CeThO₄(101̄3) slab [No. 164] by r2SCAN+rVV10 → surface energy 1.19 J/m²